r2SCAN predicts that Ta at the Cu Σ3 (112)[1-10] symmetric tilt GB (fcc) (substituting on the most compressed Cu site, one solute atom per 0.63 nm²) (remark: this method missed its lab check) has a segregation energy from a substitutional site in bulk Cu (negative if bound) of 0.38 eV.